First-principles data

At the PBEsol level, the point defect P_Se in Cd₂SSe [No. 156] (site fraction 1/9) shows a computed largest gap near E_F of 0.537 eV and a computed energy separation between the highest filled and lowest empty states of 0.000 eV.

At the PBE+D3(BJ) level, a sheet of Y2GeI2 [R-3m] (3 layers) shows an electron affinity of 4.38 eV.

According to r2SCAN, the (010) face of orthorhombic CaCl₂ [No. 58] (thickness t = 19.2 Å) has a specific surface energy of 0.32 J/m².

According to HSE06, a two-dimensional crystal of Sn₄SO₃ (remark: doubtful: it includes the strain energy of another functional's geometry) has a mixing energy relative to isostructural SnO and SnS sheets of 104.3 meV/atom.

According to PBE, VO2(B) [C2/m] has a net magnetic moment μ of 0.33 Bohr magnetons per atom.

According to PBEsol, the neutral point defect Nᵢ in RuO₂ [No. 205] (oxygen-rich, 24 atoms/cell) has a defect formation energy of 5.15 eV.

According to optB88-vdW, Nb₆Si₂CN₃ [No. 38] has a mean density of states in a window of roughly ±0.4 eV centred on E_F of 0.496 states/eV per atom.

At the PBE+D3(BJ) level, a sheet of Al2TeSe [R3m] (3 layers) shows a computed bandgap of 1.22 eV.

At the PET-OMAD-S (machine-learned potential) level, Au₂Cs₂Br₃Cl₃ [No. 42] shows a lowest zone-centre optic mode frequency (negative when imaginary) of 17.84 cm-1.

According to PBE+D3(BJ), the point defect Br_Se (site 4 of 4) in Pt₃S₂Se₄ [No. 156] (6.25% Br doping) has a lattice parameter a of 3.711 angstrom, a length of lattice vector c of 14.39 angstrom, an average distance from the impurity site to the 3 nearest atoms of 2.616 angstrom and a relative change in mean atomic volume of 1.008 %.

According to PBE, the (100) face of alpha-cristobalite-like CO₂ (thickness t = 4.1 Å) has a mean nearest-neighbor separation of 1.250 angstrom, a slab thickness between the outermost nuclei of 5.185 angstrom and a smallest interatomic separation of 1.193 angstrom.

At the PBEsol level, the (010) face of GaIn₃N₄ [No. 8] (thickness t = 6.9 Å) shows a VBM depth below vacuum of 5.46 eV.